According to DFT (r2SCAN), NbWPt6 (P-6m2) has a formation energy per atom of -0.47 eV per atom.

According to DFT (r2SCAN), Mg₂SeO₃F₂ (Pnma) has a shortest Se–O distance of 1.70 Å and a shortest Mg–F distance of 2.01 Å.